{"formula": "carbon (C)", "sg": "Fd-3m", "case": "Te on C's site at the coherent twin boundary on (111), defect charge of 0", "xc": "r²SCAN", "net atomic charge of Te from Bader analysis, site nearest the fault plane [e]": 1.75, "nearest-neighbour distance of Te at the site closest to the fault plane [Å]": 1.91, "Bader charge of Te far from the fault [e]": 1.80, "shortest interatomic distance to Te at a site far from the fault [Å]": 1.92, "V_rel (far from the fault) [Å^3]": 18.9}
{"formula": "magnesium monoxide (MgO)", "case": "Pᵢ center, charge state +3, free-carrier scattering neglected", "xc": "HSE06 (partly with r2SCAN force constants) + T-matrix and Boltzmann transport", "remark": "the same calculation in r2SCAN missed its lab check on dopants that give free carriers; the defect's scattering is probably a little low", "defect concentration for a 10% reduction in lattice thermal conductivity at 300 K [cm^-3]": 1.1e+19, "defect concentration for a 50% reduction in lattice thermal conductivity at 300 K [cm^-3]": 1.4e+20}
{"formula": "clean silicon (001) 2×1 surface with one tin atom in the nearest like top-layer site not bonded to the site", "case": "reaction SiH2Cl2(g) → SiHCl2* + H* (dissociative adsorption) at the two atoms of one dimer (bare Si and bare Si), surface supercell of 2.36 nm²", "xc": "r2SCAN+rVV10", "remark": "this method missed its lab check on barriers", "activation barrier from the adsorbed state [eV]": 0.31, "transition state energy with respect to the isolated reactants [eV]": -0.22, "reverse barrier height E_b,rev [eV]": 2.12, "maximum uphill energy along the reaction pathway, from any state to any later one [eV]": 0.31}
{"formula": "amorphous InZnO_x (In/Zn = 1/3)", "case": "O atom (bonded to 1 In and 4 Zn; 2.64 Å from the defect) at an O vacancy holding one H (charge -1; as H on metal; the missing O was bonded to 2 In and 2 Zn; nearest metals Zn at 1.8 Å, In at 2.0 Å, In at 2.3 Å, Zn at 2.4 Å and Zn at 3.3 Å)", "xc": "r²SCAN", "remark": "such values missed their lab check; a learned potential made the glass; it may ionize in a larger cell; metals trap two of the electrons, and in HSE06 such forms are almost never as stable as charge +1", "nuclear quadrupole coupling constant C_Q of ¹⁷O [MHz]": -3.02, "quadrupolar asymmetry": 0.80}
{"formula": "InGaZnO4", "sg": "P2/m", "case": "N on O's site next to a vacancy of O, with its cations ordered, on the O site with 2 Ga + 2 Zn neighbours at a mean 1.99 Å and the O site with 2 Ga + 2 Zn neighbours at a mean 2.03 Å, net spin 1 μB at charge 0 and 0 μB at charge -1", "xc": "DD-r2SCAN", "remark": "one charge is never the lowest (negative U); such values missed their lab check", "full width at half maximum of the emission band at 0 K for hole capture at charge -1 [eV]": 0.45}
{"formula": "CH₃CHNHCH₃ adsorbed on the Co/Si termination of CoSi₂(110)", "xc": "rev-vdW-DF2", "q_Bader(ads) [e]": -0.67, "ΔΦ (after minus before adsorption) at one adsorbate per 1.21 nm² [eV]": -0.89, "maximum harmonic vibrational wavenumber of the adsorbate [1/cm]": 3175}
{"formula": "isolated system of one neutral argon atom and one neutral titanium atom", "case": "classical trajectories on the repulsive branch of the lowest potential curve found, at the stated c.m. energy", "xc": "scalar-relativistic r2SCAN", "remark": "not checked against measurements", "MTCS at 100 eV [Å²]": 3.46, "MTCS at 300 eV [Å²]": 1.96, "MTCS at 1000 eV [Å²]": 0.941, "MTCS at 3000 eV [Å²]": 0.421}
{"formula": "Cu at the Σ19 (116) symmetric tilt grain boundary about [1-10] in bcc Mo", "case": "Mo substitutional site, 1.9 Å off the boundary plane, 1 solute/0.61 nm²", "xc": "r²SCAN", "remark": "this method missed its lab check", "segregation energy relative to a substitutional site in bulk Mo (negative = favorable segregation) [eV]": -0.61}